Q: What does r2SCAN+D3(BJ) give for a 2D sheet of Bi4 Sb2 Se1 Te8 [No. 8] (1 monolayer)?
A: The formation energy from the elements is -0.17 eV/atom.

Q: What does r2SCAN+rVV10 give for Ag substituting for Cd (site 3 of 4) in Cd4HgZnSe6 [P3m1] (1 in 16) (remark: doubtful: the moment doesn't fit the electron count, so bands are partly filled on this k-mesh)?
A: The cell spin magnetic moment is 0.556 μ_B and the largest atomic spin magnetic moment is 0.076 μ_B.

Task: estimate the optB88-vdW result for the (010) Pd5 Se4 surface [No. 14] (film thickness 9.2 Å).
Answer: computed bandgap energy 0.00 eV

Q: What does HISS give for Ag1 Cu5 Ti4 [No. 65] (remark: doubtful)?
A: The volume is 14.7 Å^3/atom.

Task: estimate the r2SCAN meta-GGA result for V_{P}^{0} (site 2 of 2) in Al7 As3 P2 Sb2 [No. 160] (supercell size: 56 atoms, reference: pure elements).
Answer: formation energy E_f 3.94 eV

Q: What does HSE06 hybrid DFT give for Cr_{W} in Cu2 Pd3 W1 [No. 123] (1 out of 4) (remark: doubtful: it includes the strain energy of another functional's geometry)?
A: The energy of substitution is 0.03 eV.

Q: What does optB86b-vdW give for V_{Ge}^{0} in Fe1 Ge3 Mn5 [No. 193] (36 atoms/cell)?
A: The density of states within about 0.4 eV of the Fermi energy is 0.948 states/eV per atom, the spin polarization around the Fermi energy is -11.74 %, the cell spin magnetic moment is 62.47 μ_B and the largest atomic spin magnetic moment is 3.003 μ_B.

Q: What does DFT (PBEsol) give for the (010) Ag7 Au2 Ga2 surface [No. 12] (film thickness 4.0 Å)?
A: The surface energy per unit area is 1.17 J/m².

Q: What does HSE06 hybrid DFT give for Se_{Te} in ordered Cd0.75Hg0.25Te [No. 121] (1 out of 16)?
A: The computed maximum gap around the Fermi energy is 1.057 eV and the computed energy gap between occupied and unoccupied states is 1.057 eV.
Experiment gives Cd0.75Hg0.25Te (alloy, F-43m) an optical gap of 1.03 eV (film, electrodeposited, annealed at 300 C, optical absorption).

Task: estimate the rVV10 result for a 2D sheet of S4 Se2 Sn2 Ta1 [No. 8] (1 monolayer) (remark: doubtful).
Answer: electron work function 5.57 eV

Task: estimate the r2SCAN+rVV10 result for Na2Cu2CrTe4 [C2/m].
Answer: formation energy from the elements -0.53 eV/atom

Task: estimate the DFT (PBEsol) result for V_{Au}^{0} in Au2 Ge1 Sb1 [No. 166] (28 atoms/cell).
Answer: density of states within about 0.4 eV of the Fermi energy 0.425 states/eV per atom